First-principles data

RbGaTe2 (space group I4/mcm), neutral Ga vacancy by r²SCAN+rVV10 => ΔM_tot per vacancy 1 Bohr magnetons
Bi5Fe2O12 (space group No. 12), V_Fe^× center by r²SCAN+U => ΔM_tot per vacancy -4.15 Bohr magnetons
N7Zr8 (space group No. 12), V_N^× center by DFT (r2SCAN) => ΔM_tot per vacancy 0.00 Bohr magnetons
Cd2SiTe4 (space group No. 121), V_Te^× center by DFT (r2SCAN) => ΔM_tot per vacancy 0.00 Bohr magnetons
Al3C8V12 (space group No. 193), v_Al^× center by DFT (r2SCAN) => ΔM_tot per vacancy 0.00 Bohr magnetons
UHfNb2C4 (space group P2/m), neutral C vacancy by DFT (r2SCAN) => ΔM_tot per vacancy 2.05 Bohr magnetons
CuAu-I-type MnPt, V_Mn^× center by DFT (r2SCAN) => ΔM_tot per vacancy 4.92 Bohr magnetons
AsGa3SeTe2 (space group No. 8), V_Se^× center by r²SCAN+rVV10 => ΔM_tot per vacancy 0.00 Bohr magnetons
Ca3Rh4Sn4 (space group I-43m), neutral Sn vacancy by DFT (r2SCAN) => ΔM_tot per vacancy 0.00 Bohr magnetons
CuGaO8S2 (space group No. 12), V_O^× center by hybrid DFT (HSE06) => ΔM_tot per vacancy 0.00 Bohr magnetons
NSc2Zn (space group No. 129), V_N^× center by DFT (r2SCAN) => ΔM_tot per vacancy 0.40 Bohr magnetons
Ge2Mg6Si (space group No. 71), V_Mg^× center by DFT (r2SCAN) => ΔM_tot per vacancy 0.00 Bohr magnetons